{"compound": "molybdenum (211) surface, bare before adsorption, with 16.5 × 10¹⁴ S atoms/cm² adsorbed", "system": "periodic surface cell, 0.97 nm² in area", "method": "r2SCAN+rVV10", "remark": "a rebuilt layer, which a real surface needn't reach; from a provisional projection; r2SCAN+rVV10's magnetism here may be an artefact", "ICOHP_avg before modification (unbroken backbonds to Mo neighbors, lifted surface Mo coordinated to 4 added S) [eV]": -2.46, "average ICOHP of the intact back bonds to Mo after modification, for a lifted surface Mo atom bonded to 4 added S [eV]": -1.90}